Gd-doped antipolar orthorhombic Pbca Hf0.5Zr0.5O2 with 6.25% Gd on the cation sites and 1.56% charge-compensating O vacancies on the O sites, on a (111) polar-phase template at -3% epitaxial strain, in its own energetically favored orientation, one Hf15Zr15Gd2O63 quasirandom configuration by HSE06 on r2SCAN+rVV10 geometries (remark: not checked against measurements) -> energy difference from the polar Pca2_1 film, E − E_film(Pca2_1) -3.1 meV per formula unit